β-Si3N4(0001) passivated by 6.0 NH2 and 6.0 NH per nm², etch step (*N)2SiF2 + H2(g) → (*N)SiHF2 + *NH (H2 breaking the Si-N back bond; once the site has reacted with 1 HF; the site also has a dative bond to *NH2), 1.50 nm² supercell by r2SCAN+rVV10 -> interatomic Si-H distance in the activated complex (bond made by the reaction) 1.71 Å, interatomic N-H distance in the activated complex (bond made by the reaction) 1.33 Å, H···H separation in the transition state, a bond that is broken 1.01 Å, Si-N separation at the saddle point (bond broken in the reaction) 2.14 Å, lower bound on the imaginary frequency of the first-order saddle point 1153 cm-1
hexagonal AlLu3Ni8 (space group P6_3/mmc, No. 194), at the r2SCAN equilibrium geometry by r2SCAN + SOC -> specific Sharvin conductance, (0001) plane 0.454 ×10¹⁵ S/m², specific Sharvin conductance, (10-10) plane 0.308 ×10¹⁵ S/m², specific Sharvin conductance, (11-20) plane 0.314 ×10¹⁵ S/m², specific Sharvin conductance, (10-11) plane 0.335 ×10¹⁵ S/m²
reduced-density amorphous InGaZnO4 (ρ = 4.75 g cm⁻³), O atom (bonded to 3 In; 3.01 Å from the defect) at an O vacancy (charge 0; the missing O was bonded to 2 In and 1 Ga; nearest metals In at 1.5 Å, Ga at 1.9 Å, Zn at 3.0 Å, In at 3.1 Å and Ga at 3.4 Å) by r²SCAN (remark: such values missed their lab check; a learned potential made the glass; includes a lasting rearrangement of the glass) -> ¹⁷O NMR quadrupolar coupling parameter C_Q 4.42 MHz, EFG asymmetry parameter η 0.79
cubic NTi (space group Fm-3m, No. 225) by r2SCAN+rVV10 on rescaled r2SCAN geometries -> ΔH_f -2.02 eV per atom; vs lab value: formation enthalpy -336 kJ/mol (NaCl type, 298 K)
monoclinic O2Zr (space group P2_1/c, No. 14), point defect F_{O}, charge 0, spin 1/2, on the O site with 3 Zr at a mean 2.09 Å, about C1 symmetry, nucleus: Zr with 7 O at 2.06 to 2.29 Å, 5.73 Å from the atom with the most spin by PBEsol on HSE06 geometries (remark: hardly checked against measurements for such a metal; the orbital term is left out, and may be large; the isotropic part lacks core polarization) -> axial hyperfine parameter b of ⁹¹Zr (defined by A∥ = a + 2b) 0.63 MHz
OH- and H-passivated Si(100)-2×1 (one of each per dimer, OH lining one side of the row and H the other), surface Si atom (bonded to O and 2 Si, and to F of the adsorbate; 1.3 Å below the adsorbate-free surface's top heavy atom) beside reacted NF3 (split into N (on Si) and 3 × F (on Si)), coverage = 0.85/nm2 by r2SCAN on r2SCAN+rVV10 geometries (remark: other products may be lower) -> initial-state Bader charge of Si (no core hole) 1.13 e, Bader charge on Si in the core-hole state, including the charge of the hole 0.75 e
1/2 Sn2F4(s) → SnF2(g), molecules joined by long bonds, space group C2/c, 4 formula units per primitive cell by rev-vdW-DF2 (remark: this method missed its lab check on differences between like compounds; this functional's sublimation energies depend on the pseudopotentials) -> E_sub (no ZPE or thermal corrections) 161.0 kJ mol⁻¹, heat of sublimation at 298 K 157.0 kJ mol⁻¹
CoSi2, (335) surface, fluorite structure, unreconstructed, terrace ending in a whole Si-Co-Si layer, vicinal to (111), third lowest-energy edge termination in PBEsol at midway chemical potentials, whose least coordinated atom is Co with 4 neighbours, with 1 fewer Si atom per period than the crystal and its terraces would have by PBEsol (remark: not checked against measurements) -> electron work function 4.66 eV
gaseous AlF(OH)2, name: fluorodihydroxoaluminium by ωB97M-V without VV10//ωB97X-D3(BJ) (remark: not checked against measurements) -> static isotropic electronic polarizability α_iso 4.52 Å3
Al-doped Rh(110) (one substitutional dopant, site 1.2 Å below the surface) by r2SCAN+rVV10 on rescaled rev-vdW-DF2 geometries (remark: the same calculation in rev-vdW-DF2 missed its lab check on pure metals) -> formation energy of substitutional Al on the Rh site (referenced to the elemental solids) -2.25 eV
NH3 on the bare Y2O3(111) surface, bixbyite structure, not dissociated, surface concentration 0.52E14 cm-2 by r2SCAN+rVV10 -> adsorbate net charge from Bader analysis 0.01 e, change in vacuum level on adsorption -0.30 eV
a single Ni adatom at an A step (with a square microfacet) of Ru(0001) by PBEsol -> first-neighbour Ru distance at the step foot 2.41 Å, Bader charge at the step's foot 0.00 e, magnitude of the Hirshfeld-partitioned spin moment at the step foot 0.00 μ_B
non-crystalline SiO2 with 4.1 surface OH groups per square nanometer, reaction O-[C5H13O2Si]* + MoO2Cl2 → O-MoOCl2(O[C5H13O2Si])* at a full inhibitor layer of trimethoxy(propyl)silane (bound by Si(nPr)(OMe)3 + H* → SiC5H13O2* + CH4O; 2.8 per nm²), less one molecule per cell,, surface cell area 1.45 nm² by ωB97M-V//r2SCAN+rVV10 (remark: not checked against measurements; one patch of a glass that a learned potential made; the slab has a lower form) -> final-state energy with products adsorbed, relative to reactants at infinite separation -0.16 eV
bare TiN(100) vs. a-SiO2, σ(OH) = 4.1 nm⁻², initial uptake of RuO4 after the inhibitor butylphosphonic acid (100 Pa; a layer with a one-molecule gap in each cell wherever it stays), p_precursor = 10 Pa by transition-state theory on r2SCAN+rVV10 (no better than guessing on published processes) (remark: this method missed its lab check on sticking probabilities; first steps on ideal surfaces, not a film's selectivity; one patch of a glass that a learned potential made; the slab has a lower form; this approach missed its lab check on selectivity; uptake on TiN(100) is rough) -> log10 of the uptake rate ratio, TiN(100) versus SiO2, 150 °C 9.6, log10 of the uptake rate ratio, TiN(100) versus SiO2, 250 °C 8.5, log10 of the uptake rate ratio, TiN(100) versus SiO2, 350 °C 7.6
an isolated pair of neutral Cr and Ga atoms, lowest electronic state found by scalar-relativistic r2SCAN -> highest occupied one-electron energy level at an internuclear separation of 2 Å -3.55 eV, highest occupied one-electron energy level at an internuclear separation of 2.2 Å -3.36 eV, highest occupied one-electron energy level at an internuclear separation of 2.4 Å -3.62 eV
bulk Si (Fd-3m) containing As_Si defects at a site fraction of 1.85% (9.2×10²⁰ cm⁻³), ordered neutral dopants, r2SCAN lattice parameters of the pristine host, site symmetry -43m by r²SCAN (remark: not checked against measurements) -> avg. NN bond length at the As atom 2.430 Å, displacement of the As atom from its ideal lattice site 0.00 Å, mean nearest-neighbour distance at the substitution site in the pristine host 2.357 Å